Computed values

Formula, Case, Theory, Remark, Isotropic ²⁹Si hyperfine coupling a [MHz], Axial ²⁹Si hyperfine coupling b (A∥ = a + 2b) [MHz]
4H-CSi, "(Si_C + C_i) complex, 4H polytype, charge +1, spin 1/2, on the quasi-cubic site of C, about Cs symmetry, nucleus: Si with 1 C at 1.90 Å and 4 Si at 2.18 to 2.33 Å, part of the defect, 1.9 Å from the atom with the most spin", HSE06, this charge is never the stable one; the isotropic part lacks core polarization, 24.5, -2.60